crystal, space group, system, functional, result
RbNa5As2, Immm, "(010) surface, 4.5 Å film", sX-LDA, theoretical band gap 0.55 eV
Ba6Ni5O15, R32, "Co_Ni defect (site 3 of 3), sublattice concentration 1/5", vdW-DF, net spin moment of the cell 3 μB; largest spin moment on one atom 1.666 μB